First-principles data

We ran DFT-r2SCAN on tetragonal TiSnO$_4$ [#119] (+4.5% equibiaxial strain in (001)) and found that its unit-cell edge length a is 4.035 Å, its length of lattice vector c is 9.711 Å, its density is 4.844 g/cc, its average nearest-neighbour interatomic distance is 2.002 Å, its shortest Sn–neighbor distance in the first coordination shell is 2.064 Å and its d$_{max}$ from Sn to its first coordination shell is 2.073 Å.